Computed values

r²SCAN+rVV10 run on amorphous Al2O3 with 7.2 OH per nm², C atom (in a molecule with no bond to the surface; bonded to 2 C and F; one of 2 alike) of intact adsorbed hexafluorobutadiene, coverage 0.90 per nm² (remark: one small patch, and a learned potential made the glass; the surface is metastable, as it has a lower form) finished: min. C-C bond distance = 1.33 Å, max. C-C bond distance = 1.43 Å, carbon–fluorine bond length = 1.35 Å, height above the topmost non-hydrogen atom of the adsorbate-free surface = 1.0 Å